Computed values

compound  symmetry  method  result
Sc$_6$Be$_7$Si$_5$  P$\bar{6}$2m  PBE  energy of formation -0.51 eV/atom
ordered K$_{0.5}$Li$_{0.5}$N$_3$  C2/m  r2SCAN  net moment 0.00 μB/atom
MnGa$_2$As$_3$  Imm2  r2SCAN  volume 23.0 Å³/atom
MnV2O5  Cc  PBE+U  energy of formation -2.34 eV/atom
Mg$_2$In$_2$Se$_5$  P1  r²SCAN+rVV10  volume 27.8 Å³/atom
Co4F11  P1  r²SCAN+U  density 3.77 g/cm³
CaFe$_2$Si$_2$  I4/mmm  r2SCAN  largest atomic moment 2.35 μB; magnetisation 0.00 T; size of the spin polarisation at Fermi level 0.0 %; lead of parallel spins over the best other order -8 meV per magnetic atom
Pd$_4$BiSb$_{12}$  P1  r2SCAN  shear modulus 23 GPa; Young's modulus 62 GPa